First-principles data

1. half-Heusler TiNiSi: SevenNet-l3i5 (machine-learned potential) (remark: without LO-TO splitting) ω_max(Γ) 312 cm⁻¹
2. Ni1 Ru1 Si4 (space group P4/mmm): PET-OMat-S (machine-learned potential) (remark: without LO-TO splitting) ω_max(Γ) 372 cm⁻¹
3. Ge2 Hf1 Ti1 (space group Amm2): DFT (LDA) (remark: without LO-TO splitting) ω_max(Γ) 282 cm⁻¹
4. Mg4 O5 Zn1 (space group Immm): MACE-MPA-0 (machine-learned potential) (remark: without LO-TO splitting) ω_max(Γ) 564 cm⁻¹
5. Mo1 N2 Ti2 V1 (space group Imm2): PET-OMAD-S (machine-learned potential) (remark: without LO-TO splitting) ω_max(Γ) 692 cm⁻¹
6. Ag1 Cu1 Sn1 (space group I4/mmm): DFT-PBEsol (remark: without LO-TO splitting) ω_max(Γ) 183 cm⁻¹
7. Fe3 Mn1 (space group Cmmm): SevenNet-l3i5 (machine-learned potential) (remark: without LO-TO splitting) ω_max(Γ) 255 cm⁻¹
8. Si2 Ti1 Zr1 (space group Pmn2_1): SevenNet-0 (machine-learned potential) (remark: without LO-TO splitting) ω_max(Γ) 371 cm⁻¹
9. Bi1 Sb1 Se4 Tl2 (space group C2/m): DFT-PBEsol (remark: without LO-TO splitting) ω_max(Γ) 150 cm⁻¹
10. Ge2 Si2 V1 W1 (space group Cmmm): PET-OMat-S (machine-learned potential) (remark: without LO-TO splitting) ω_max(Γ) 375 cm⁻¹
11. Pb2 S2 Se1 Sn1 (space group P3m1): DFT-PBE (remark: without LO-TO splitting) ω_max(Γ) 220 cm⁻¹
12. Mo1 Si6 W2 (space group Fmmm): PET-OMat-S (machine-learned potential) (remark: without LO-TO splitting) ω_max(Γ) 429 cm⁻¹
13. Zr3CN2 (space group I4/mmm): PET-MAD-S 1.6 (machine-learned potential) (remark: without LO-TO splitting) ω_max(Γ) 532 cm⁻¹
14. C1 Hf2 N2 Ti1 (space group Imm2): PET-OMat-S (machine-learned potential) (remark: without LO-TO splitting) ω_max(Γ) 628 cm⁻¹
15. B2 Mo1 W1 (space group I-4m2): DFT-PBEsol (remark: without LO-TO splitting) ω_max(Γ) 661 cm⁻¹
16. Ge1 Mo1 Si1 (space group Cmcm): MACE-MPA-0 (machine-learned potential) (remark: without LO-TO splitting) ω_max(Γ) 340 cm⁻¹
17. Mo1 N2 W1 (space group P3m1): SevenNet-0 (machine-learned potential) (remark: without LO-TO splitting) ω_max(Γ) 672 cm⁻¹
18. Co2 Fe1 Pt3 (space group C2/m): PET-OMat-S (machine-learned potential) (remark: without LO-TO splitting) ω_max(Γ) 228 cm⁻¹
19. Cd2 S3 Se2 Zn3 (space group R3m): Stillinger-Weber (force field) (remark: without LO-TO splitting) ω_max(Γ) 444 cm⁻¹
20. B4 Ir1 Mn1 (space group Pmm2): PET-OMat-S (machine-learned potential) (remark: without LO-TO splitting) ω_max(Γ) 910 cm⁻¹
21. Ga1 In1 Se2 (space group R3m): PET-OMat-S+D3(BJ) (machine-learned potential) (remark: without LO-TO splitting) ω_max(Γ) 260 cm⁻¹
22. Au1 Na1 Pb1 (space group Fmmm): PET-OMAD-S (machine-learned potential) (remark: without LO-TO splitting) ω_max(Γ) 161 cm⁻¹
23. Ti2HfCN2 (space group I4/mmm): MACE-MPA-0 (machine-learned potential) (remark: without LO-TO splitting) ω_max(Γ) 565 cm⁻¹
24. Al2 N1 P1 (space group R3m): DFT-PBEsol (remark: without LO-TO splitting) ω_max(Γ) 640 cm⁻¹